Simulation summary

r²SCAN with semicore states gives an O atom (bonded to 4 In at 2.22 to 2.47 Å) in a-In-Zn-O (cation ratio In:Zn = 1:2) (defect-free, melt-quenched sample 7) (remark: such values missed their lab check; a learned potential made the glass) a ¹⁷O quadrupolar coupling constant C_Q of -1.91 MHz.
r²SCAN predicts that an O atom (bonded to 2 In, 1 Ga and 1 Zn; to 1 In, 1 Ga and 1 Zn without the defect; 3.15 Å from the defect) at an O vacancy with one H 2.2 Å away (charge -1; as H on metal; the missing O was bonded to 1 In, 1 Ga and 2 Zn; the metals nearest to the vacant site are Ga at 1.7 Å, Zn at 1.8 Å, Zn at 2.3 Å, In at 2.4 Å and Zn at 2.9 Å) in a-InGaZnO$_4$ model prepared by cooling at 3 K/ps (remark: such values missed their lab check; a learned potential made the glass; metals trap two of the electrons, and in HSE06 such forms are almost never as stable as charge +1) has a ¹⁷O quadrupolar coupling constant C_Q of 3.04 MHz and an EFG tensor asymmetry of 0.72.
HSE06 on r²SCAN geometries predicts that an O atom (bonded to 2 Ga and 1 Zn; 3.19 Å from the defect) at an O vacancy holding one H (charge -1; as H on metal; the missing O was bonded to 3 Ga and 1 Zn; nearest metals Ga at 1.5 Å, Ga at 1.8 Å, Zn at 2.2 Å, Ga at 2.4 Å and Zn at 3.4 Å) in non-crystalline In–Ga–Zn oxide with [In]:[Ga]:[Zn] = 1:4:1 (remark: such values missed their lab check; a learned potential made the glass; it may ionize in a larger cell; metals trap two of the electrons, and in HSE06 such forms are almost never as stable as charge +1) has a ¹⁷O quadrupolar coupling constant C_Q of 4.24 MHz.
HSE06 on r²SCAN geometries gives an O atom (bonded to 3 Ga; 3.69 Å from the defect) (the higher in coupling of 2 such) at interstitial H (charge +1; as a hydroxyl; nearest metals Zn at 2.3 Å, Ga at 2.4 Å, Zn at 2.5 Å, Ga at 2.7 Å and Ga at 3.2 Å) in a-Ga-Zn-O (cation ratio Ga:Zn = 2:1) (remark: such values missed their lab check; a learned potential made the glass; includes a lasting rearrangement of the glass) a ¹⁷O quadrupolar coupling constant C_Q of 5.85 MHz.
LAK on r²SCAN geometries predicts that an O atom (bonded to 3 Ga at 1.84 to 1.96 Å) in a-In-Ga-O (cation ratio In:Ga = 1:2) (defect-free, melt-quenched sample 8) (remark: such values missed their lab check; a learned potential made the glass) has a ¹⁷O quadrupolar coupling constant C_Q of 5.73 MHz.
HSE06 on r²SCAN geometries predicts that an O atom (bonded to 3 In and 1 Ga; 3.28 Å from the defect) at an O vacancy (charge 0; the missing O was bonded to 3 In; nearest metals In at 1.7 Å, In at 2.0 Å, In at 2.2 Å, In at 3.2 Å and In at 3.3 Å) in a-In-Ga-O (cation ratio In:Ga = 2:1) (remark: such values missed their lab check; a learned potential made the glass) has a ¹⁷O quadrupolar coupling constant C_Q of 3.55 MHz.
HSE06 on r²SCAN geometries gives an O atom (bonded to 4 Zn; 3.85 Å from the defect) at interstitial H (charge -1; as H on metal; nearest metals Zn at 1.6 Å, Zn at 1.7 Å, Zn at 2.7 Å, Zn at 2.9 Å and Zn at 3.0 Å) in a-Ga-Zn-O (cation ratio Ga:Zn = 1:5) (remark: such values missed their lab check; a learned potential made the glass; usually not the lowest form at this charge; includes a lasting rearrangement of the glass) a ¹⁷O quadrupolar coupling constant C_Q of -2.86 MHz.
HSE06 on r²SCAN geometries predicts that an O atom (bonded to 3 Ga; 3.55 Å from the defect) at interstitial H (charge -1; as a hydroxyl; nearest metals Ga at 2.5 Å, Ga at 2.5 Å, Ga at 2.7 Å, Ga at 3.2 Å and Ga at 3.2 Å) in amorphous Ga2O3 (remark: such values missed their lab check; a learned potential made the glass; metals trap two of the electrons) has a ¹⁷O quadrupolar coupling constant C_Q of 5.65 MHz.